the gas-phase reaction Ta(NtBu)(NMe2)3 + H2O → Ta(NtBu)(NMe2)2(OH) + HNMe2 was studied in PBE0-D3(BJ), where its modulus of the imaginary harmonic frequency of the transition structure equals 492 1/cm, its internuclear distance of the partially broken O-H bond in the activated complex equals 1.107 Å, its internuclear distance of the partially broken Ta-N bond in the activated complex equals 2.155 Å, its transition-state N-H bond length (bond being formed) equals 1.420 Å and its transition-state Ta-O bond length (bond being formed) equals 2.294 Å. (2,4-dimethylpentadienyl)(ethylcyclopentadienyl)ruthenium adsorbed on a full inhibitor layer of aniline (bound by aniline → C6H6N* + ½ H2; 1.9 per nm²) on bare Ru(0001) (1.57 nm² cell) was studied in transition-state theory on rev-vdW-DF2//r2SCAN+rVV10 (remark: not checked against measurements; with estimated vibrations), where its Arrhenius E_a for molecular desorption at 250 °C equals 0.78 eV, its 150 °C rate constant for desorption as the intact molecule, as log10(k/s⁻¹) equals 9.5, its 250 °C rate constant for desorption as the intact molecule, as log10(k/s⁻¹) equals 11.3 and its 350 °C rate constant for desorption as the intact molecule, as log10(k/s⁻¹) equals 12.5. A free-standing 0.42 nm thick (110) film of Pt [Fm-3m] (3 atomic layers, 300 K, current along [001]) was studied in GGA-PBEsol (remark: not checked against measurements), where its ballistic-limit G/W (chemical potential shift Δμ = -0.2 eV) equals 8.09 G₀/nm, its ballistic-limit G/W (chemical potential shift Δμ = -0.1 eV) equals 8.78 G₀/nm, its ballistic-limit G/W (chemical potential shift Δμ = +0.1 eV) equals 8.28 G₀/nm and its ballistic-limit G/W (chemical potential shift Δμ = +0.2 eV) equals 7.54 G₀/nm. A surface Mo atom (bonded to 10 Mo, and to Al of the adsorbate; level with the adsorbate-free surface's top heavy atom; one of 3 alike) beside the adsorbed product of the step AlMe* → Al* + Me* (earlier: AlMe3 monomer dissociates at its bond to Me, then the fragment gives Me to the face) on pristine molybdenum (110) substrate (adsorption density 0.89 nm⁻²) was studied in r2SCAN ΔSCF on r2SCAN+rVV10 geometries (remark: its lab check passed, but had no case like this; the product may have lower forms), where its E_B(Mo 3d5/2) (E_F = 0, calibrated to one experimental line) equals 227.56 eV, its E_B(Mo 3d5/2) − E_B(substrate Mo 3d5/2) equals -0.34 eV, its initial-state term of ΔE_B(Mo 3d5/2) relative to the substrate line equals -0.29 eV and its final-state term of ΔE_B(Mo 3d5/2) relative to the substrate peak equals -0.05 eV.